First-principles data

[r2SCAN+rVV10] Mo(110), with half a layer of O in threefold hollows (2×1), surface Mo atom (bonded to 2 O and 10 Mo, and to S of the adsorbate; 1.1 Å below the adsorbate-free surface's top heavy atom) beside reacted EtSH (split into C2H5S (on Mo) and H (on Mo)), coverage 0.89 per nm² (remark: other products may be lower): shortest bond length Mo-O = 2.06 Å, longest bond length Mo-O = 2.07 Å, shortest bond length Mo-Mo = 2.69 Å, longest bond length Mo-Mo = 3.18 Å, bond length Mo-S (to the adsorbate) = 2.49 Å
[r2SCAN+rVV10] uncovered (0001) face of cobalt, Mo atom (in MoO2; bonded to 2 O, and to 3 Co of the surface) of the adsorbed product of the step MoO2Cl* → MoO2* + Cl* (earlier: MoO2Cl2 dissociates at its bond to Cl), areal coverage of 1.19 per square nanometer (remark: the product may have lower forms): shortest bond length Mo-O = 1.69 Å, longest bond length Mo-O = 1.92 Å, shortest bond length Mo-Co (to the surface) = 2.34 Å, longest bond length Mo-Co (to the surface) = 2.77 Å, height above the adsorbate-free surface's top heavy atom = 2.0 Å